DFT results

Formula & Case & Method & Remark & Result \\
\hline
Ge (Fd-3m) with In on 1.56% of the Ge sites (6.8×10²⁰ cm⁻³) & periodic array of neutral dopants, at the undoped r2SCAN lattice, no spin-orbit coupling, conduction band edge taken at L & TASK on r2SCAN geometries & not checked against measurements & E$_{c}$(Γ) − E$_{CBM}$ in the undoped host -0.077 eV; doping shift ΔE$_{Γ}$ − ΔE$_{c}$ of the CB valley at Γ relative to the band edge 0.015 eV; E$_{c}$(0.81 ΓX) − E$_{CBM}$ in the undoped host 0.439 eV; change from undoped to doped in the band-edge-referenced energy of the conduction valley 0.81 of the way from the zone centre to X -0.018 eV \\
bulk Ge (Fd-3m) containing Ga_Ge defects at a site fraction of 1.85% (8.1×10²⁰ cm⁻³) & periodic charge-neutral doping, pristine r2SCAN lattice constants, SOC not included, using the L-valley conduction band edge & HSE06 on r2SCAN geometries & not checked against measurements & E$_{c}$(Γ) − E$_{CBM}$ in the undoped host -0.035 eV; doping shift ΔE$_{Γ}$ − ΔE$_{c}$ of the CB valley at Γ relative to the band edge 0.016 eV; E$_{c}$(0.81 ΓX) − E$_{CBM}$ in the undoped host 0.318 eV; change from undoped to doped in the band-edge-referenced energy of the conduction valley 0.81 of the way from the zone centre to X -0.009 eV \\
Ge (Fd-3m) with C on 3.12% of the Ge sites (1.4×10²¹ cm⁻³) & periodic array of neutral dopants, at the undoped r2SCAN lattice, no spin-orbit coupling, conduction band edge taken at L & HSE06 on r2SCAN geometries & not checked against measurements & E$_{c}$(Γ) − E$_{CBM}$ in the undoped host -0.047 eV; doping shift ΔE$_{Γ}$ − ΔE$_{c}$ of the CB valley at Γ relative to the band edge -0.374 eV; E$_{c}$(0.81 ΓX) − E$_{CBM}$ in the undoped host 0.323 eV; change from undoped to doped in the band-edge-referenced energy of the conduction valley 0.81 of the way from the zone centre to X 0.118 eV \\
bulk Ge (Fd-3m) containing Bi_Ge defects at a site fraction of 0.463% (2.0×10²⁰ cm⁻³) & periodic charge-neutral doping, pristine r2SCAN lattice constants, SOC not included, using the L-valley conduction band edge & TASK on r2SCAN geometries & not checked against measurements & E$_{c}$(Γ) − E$_{CBM}$ in the undoped host -0.077 eV; doping shift ΔE$_{Γ}$ − ΔE$_{c}$ of the CB valley at Γ relative to the band edge 0.005 eV; E$_{c}$(0.81 ΓX) − E$_{CBM}$ in the undoped host 0.439 eV; change from undoped to doped in the band-edge-referenced energy of the conduction valley 0.81 of the way from the zone centre to X -0.011 eV \\
bulk Ge (Fd-3m) containing Sn_Ge defects at a site fraction of 0.781% (3.4×10²⁰ cm⁻³) & periodic charge-neutral doping, pristine r2SCAN lattice constants, SOC not included, using the L-valley conduction band edge & TASK on r2SCAN geometries & not checked against measurements & E$_{c}$(Γ) − E$_{CBM}$ in the undoped host -0.077 eV; doping shift ΔE$_{Γ}$ − ΔE$_{c}$ of the CB valley at Γ relative to the band edge 0.007 eV; E$_{c}$(0.81 ΓX) − E$_{CBM}$ in the undoped host 0.439 eV; change from undoped to doped in the band-edge-referenced energy of the conduction valley 0.81 of the way from the zone centre to X -0.008 eV \\
Ge (Fd-3m) with C on 0.781% of the Ge sites (3.4×10²⁰ cm⁻³) & periodic array of neutral dopants, at the undoped r2SCAN lattice, no spin-orbit coupling, conduction band edge taken at L & TASK on r2SCAN geometries & not checked against measurements & E$_{c}$(Γ) − E$_{CBM}$ in the undoped host -0.077 eV; doping shift ΔE$_{Γ}$ − ΔE$_{c}$ of the CB valley at Γ relative to the band edge -0.084 eV; E$_{c}$(0.81 ΓX) − E$_{CBM}$ in the undoped host 0.439 eV; change from undoped to doped in the band-edge-referenced energy of the conduction valley 0.81 of the way from the zone centre to X -0.009 eV \\
bulk Ge (Fd-3m) containing Ga_Ge defects at a site fraction of 1.56% (6.8×10²⁰ cm⁻³) & periodic charge-neutral doping, pristine r2SCAN lattice constants, SOC not included, using the L-valley conduction band edge & r2SCAN & not checked against measurements & E$_{c}$(Γ) − E$_{CBM}$ in the undoped host -0.061 eV; doping shift ΔE$_{Γ}$ − ΔE$_{c}$ of the CB valley at Γ relative to the band edge 0.019 eV; E$_{c}$(0.81 ΓX) − E$_{CBM}$ in the undoped host 0.346 eV; change from undoped to doped in the band-edge-referenced energy of the conduction valley 0.81 of the way from the zone centre to X -0.010 eV \\
P-substituted Ge (Fd-3m, dopant site fraction 3.12%, dopant density 1.4×10²¹ cm⁻³) & periodic charge-neutral doping, pristine r2SCAN lattice constants, SOC not included, using the L-valley conduction band edge & r2SCAN & not checked against measurements & E$_{c}$(Γ) − E$_{CBM}$ in the undoped host -0.062 eV; doping shift ΔE$_{Γ}$ − ΔE$_{c}$ of the CB valley at Γ relative to the band edge -0.102 eV; E$_{c}$(0.81 ΓX) − E$_{CBM}$ in the undoped host 0.346 eV; change from undoped to doped in the band-edge-referenced energy of the conduction valley 0.81 of the way from the zone centre to X 0.030 eV \\
bulk Ge (Fd-3m) containing Ga_Ge defects at a site fraction of 0.781% (3.4×10²⁰ cm⁻³) & periodic charge-neutral doping, pristine r2SCAN lattice constants, SOC not included, using the L-valley conduction band edge & TASK on r2SCAN geometries & not checked against measurements & E$_{c}$(Γ) − E$_{CBM}$ in the undoped host -0.077 eV; doping shift ΔE$_{Γ}$ − ΔE$_{c}$ of the CB valley at Γ relative to the band edge 0.005 eV; E$_{c}$(0.81 ΓX) − E$_{CBM}$ in the undoped host 0.439 eV; change from undoped to doped in the band-edge-referenced energy of the conduction valley 0.81 of the way from the zone centre to X -0.004 eV \\
Ge (Fd-3m) with Sb on 0.781% of the Ge sites (3.4×10²⁰ cm⁻³) & periodic array of neutral dopants, at the undoped r2SCAN lattice, no spin-orbit coupling, conduction band edge taken at L & LAK on r2SCAN geometries & not checked against measurements & E$_{c}$(Γ) − E$_{CBM}$ in the undoped host 0.032 eV; doping shift ΔE$_{Γ}$ − ΔE$_{c}$ of the CB valley at Γ relative to the band edge 0.009 eV; E$_{c}$(0.81 ΓX) − E$_{CBM}$ in the undoped host 0.300 eV; change from undoped to doped in the band-edge-referenced energy of the conduction valley 0.81 of the way from the zone centre to X -0.007 eV \\
bulk Ge (Fd-3m) containing As_Ge defects at a site fraction of 1.56% (6.8×10²⁰ cm⁻³) & periodic charge-neutral doping, pristine r2SCAN lattice constants, SOC not included, using the L-valley conduction band edge & LAK on r2SCAN geometries & not checked against measurements & E$_{c}$(Γ) − E$_{CBM}$ in the undoped host 0.032 eV; doping shift ΔE$_{Γ}$ − ΔE$_{c}$ of the CB valley at Γ relative to the band edge -0.029 eV; E$_{c}$(0.81 ΓX) − E$_{CBM}$ in the undoped host 0.301 eV; change from undoped to doped in the band-edge-referenced energy of the conduction valley 0.81 of the way from the zone centre to X 0.005 eV \\
Ge (Fd-3m) with B on 1.56% of the Ge sites (6.8×10²⁰ cm⁻³) & periodic array of neutral dopants, at the undoped r2SCAN lattice, no spin-orbit coupling, conduction band edge taken at L & LAK on r2SCAN geometries & not checked against measurements & E$_{c}$(Γ) − E$_{CBM}$ in the undoped host 0.032 eV; doping shift ΔE$_{Γ}$ − ΔE$_{c}$ of the CB valley at Γ relative to the band edge -0.013 eV; E$_{c}$(0.81 ΓX) − E$_{CBM}$ in the undoped host 0.301 eV; change from undoped to doped in the band-edge-referenced energy of the conduction valley 0.81 of the way from the zone centre to X 0.016 eV \\
Ge (Fd-3m) with N on 3.12% of the Ge sites (1.4×10²¹ cm⁻³) & periodic array of neutral dopants, at the undoped r2SCAN lattice, no spin-orbit coupling, conduction band edge taken at L & HSE06 on r2SCAN geometries & not checked against measurements; its carriers are neither clearly free nor bound & E$_{c}$(Γ) − E$_{CBM}$ in the undoped host -0.047 eV; E$_{c}$(0.81 ΓX) − E$_{CBM}$ in the undoped host 0.323 eV \\